According to DFT-PBEsol, NbHf$_{2}$CN$_{2}$ in I4mm, No. 107 has a ρλ figure of merit for c-axis transport of 21.53 10⁻¹⁶ Ω m².